Calculations on In3AlP2As2 (C2) with DFT (LDA) yield an E_f of -0.3 eV/atom.

Calculations on Ga8SeS7 (P3m1) with RPBE+D3 (remark: doubtful: it includes the strain energy of another functional's geometry) yield an E_f of -0.7 eV/atom.

In experiments on VC (Fm-3m), the formation enthalpy is -100.9 kJ/mol (NaCl type). With RPBE, we obtain for rocksalt VC (Fm-3m) an E_f of -0.5 eV/atom.

With DFT (LDA), we obtain for ScAlN2 (R-3m) an E_f of -2.2 eV/atom.

Calculations on Cd3Zn4S4Se3 (R3m) with SevenNet-l3i5+D3(BJ) (machine-learned potential) yield an E_f of -0.7 eV/atom.

Calculations on W2MoO9 (Cmmm) with DFT-r2SCAN (remark: doubtful: it includes the strain energy of another functional's geometry) yield an E_f of -2.2 eV/atom.

With DFT-r2SCAN, we obtain for Ag5BiS4Cl2 (Amm2) (remark: doubtful: it includes the strain energy of another functional's geometry) an E_f of -0.3 eV/atom.

Calculations on Ba2AlTaO6 (P4/mmm) with SevenNet-0 (machine-learned potential) yield an E_f of -3.0 eV/atom.

With AM05, we obtain for cubic Cs2AgInBr6 (remark: doubtful: it includes the strain energy of another functional's geometry) an E_f of -1.2 eV/atom.

As measured, SiO2 (P3121) has a formation enthalpy of -910.94 kJ/mol (alpha quartz). Calculations on alpha-quartz SiO2 (P3121) with DFT-PBEsol (remark: doubtful: it includes the strain energy of another functional's geometry) yield an E_f of -2.9 eV/atom.

Calculations on YInSc8Ga2N12 (C2/m) with PET-OMat-S (machine-learned potential) yield an E_f of -1.4 eV/atom.

With PBE+D3(BJ), we obtain for InGa3As4 (P-4m2) (remark: doubtful: it includes the strain energy of another functional's geometry) an E_f of -0.3 eV/atom.

Calculations on InB4N4P (R3m) with PET-OMat-S (machine-learned potential) yield an E_f of -0.2 eV/atom.

With PET-MAD-S 1.6+D3(BJ) (machine-learned potential), we obtain for Janus SnSSe an E_f of -0.5 eV/atom.

Calculations on BaSrHfZrO6 (Pmmm) with DFT-PBEsol yield an E_f of -3.4 eV/atom.

Calculations on In3Al2As4Sb (R3m) with PBE+D3 yield an E_f of -0.3 eV/atom.

Calculations on SrClI (F-43m) with MACE-MPA-0 (machine-learned potential) yield an E_f of -2.1 eV/atom.

With PBE+U, we obtain for EuRuAl3 (P4/mmm) an E_f of -0.3 eV/atom.

Calculations on Ag5NS4Cl2 (Amm2) with MACE-MPA-0 (machine-learned potential) yield an E_f of 0.0 eV/atom.

Calculations on ZrP2S6 (Fdd2) with DFT-PBEsol yield an E_f of -0.7 eV/atom.

Calculations on Sc4BN5 (C2/m) with PET-MAD-S 1.6 (machine-learned potential) yield an E_f of -1.4 eV/atom.

With DFT-PBEsol, we obtain for Be12V (I4/mmm) (remark: doubtful: it includes the strain energy of another functional's geometry) an E_f of -0.1 eV/atom.

Calculations on Mg3Sc3Tl2 (Amm2) with DFT (LDA) yield an E_f of -0.2 eV/atom.

With DFT-PBEsol, we obtain for LiNbBr3 (P6_3/mmc) an E_f of -0.9 eV/atom.

With AM05, we obtain for TaNbP2 (Imm2) (remark: doubtful: it includes the strain energy of another functional's geometry) an E_f of -1.1 eV/atom.

With DFT-PBE, we obtain for BePbSSe (R3m) (remark: doubtful: it relaxed to a cell whose proportions differ from the given one's by over 8%) an E_f of -0.5 eV/atom.

Experiment gives Nb2O5 (phase not stated) a formation enthalpy of -1945.4 kJ/mol. With DFT-PBEsol, we obtain for Nb2O5 (Cmmm) an E_f of -2.7 eV/atom.

With PET-OMat-S (machine-learned potential), we obtain for Ta2WCN2 (P-6m2) an E_f of -0.7 eV/atom.

Calculations on Sc2FeAlO6 (C2/m) with WC (remark: doubtful: it includes the strain energy of another functional's geometry) yield an E_f of -2.7 eV/atom.

Calculations on cubic CsPbBr3 with DFT-PBE yield an E_f of -1.4 eV/atom.

Calculations on SnZnTe2 (R-3m) with DFT-PBEsol yield an E_f of -0.2 eV/atom.

In experiments on CsHSO4 (P21/c), the formation enthalpy is -1158.1 kJ/mol, or -1.7147 eV/atom (298 K). With DFT-PBEsol, we obtain for CsHSO4 (P2_1/c) an E_f of -1.7 eV/atom.